DFT results

We ran r²SCAN on Si<sub>3</sub>N<sub>4</sub> (space group P31c) (α-Si<sub>3</sub>N<sub>4</sub> structure type, [2-1-10] uniaxial tensile loading, transverse and shear stresses relaxed) and found that its deformation energy ΔE at 15% strain in tension is 238.2 meV per atom, its deformation energy ΔE at 17.5% strain in tension is 313.9 meV per atom, its deformation energy ΔE at 18.4% strain in tension is 341.0 meV per atom, its deformation energy ΔE at 18.8% strain in tension is 353.4 meV per atom and its deformation energy ΔE at 19.1% strain in tension is 363.3 meV per atom.
When GaP (F-43m) with Ge on 3.12% of the P sites (7.7×10²⁰ cm⁻³) (periodic array of neutral dopants, at the undoped r2SCAN lattice, no spin-orbit coupling) is calculated with TASK on r²SCAN geometries (remark: not checked against measurements), the doping-induced valence band edge shift (aligned at the host cores) is 0.219 eV, the spectral weight retained by the valence band edge is 86 %, the VBM weight on Ge is 9.7 %, the ΔE<sub>C</sub> on doping (host-core aligned) is 0.052 eV, the band-unfolding weight of the CBM state is 99 % and the Ge-projected weight of the conduction-band edge is 0.6 %.